Simulation summary

With DFT-r2SCAN, we obtain for a (11-20) slab of W2C (about 10 Å thick, with Nb for the outermost W) a WF of 3.34 eV. Calculations on Ag2SnSe2Te(010) surface (space group Cmc2_1) (11.3 Å film) with DFT-HSE06 yield a computed minimum direct band gap of 1.392 eV.